Computed values

revTPSS gives As2Be (C2/c) (at 8 GPa) a computed minimum direct energy gap of 0.362 eV.